Calculated properties

1. NaSr3Hf2Ta3N10 (space group C2), (151) surface: r²SCAN surface energy per unit area 0.85 J/m2
2. tetragonal SnTe (space group I4/m): r2SCAN+rVV10 ΔEf -0.23 eV per atom; vs experiment: SnTe (Fm-3m): formation enthalpy = -60.67 kJ/mol, or -0.3144 eV/atom
3. cubic ScCo2Sb (space group Fm-3m): r²SCAN net spin moment 0.50 Bohr magnetons per atom
4. orthorhombic Mg5Ga6O14 (space group Cmc2_1): r²SCAN ΔEf -2.35 eV per atom
5. monoclinic Tm2Rh3Ge5 (space group C2/c): r²SCAN average volume per atom 17.4 Å^3/atom
6. MgCd4O5 (space group I-4): HSE theoretical band gap 1.63 eV
7. (310) orthorhombic Bi2TiO5 surface (space group Cmc2_1): r²SCAN ionization energy 7.01 eV
8. rhombohedral Zn2SiO4 (space group R-3): G0W0 with spin-orbit coupling theoretical band gap 5.99 eV; vs experiment: band gap = 5.4 eV (willemite)